Calculated properties

nickel disilicide [Fm-3m, no. 225], glide on (110) with slip vector 1/2[1-10], between atomic planes 1.90 Å apart
functional: LDA on r2SCAN geometries
remark: not checked against measurements
γ_usf with in-plane atomic positions held fixed and relaxation along the plane normal: 1655 mJ/m²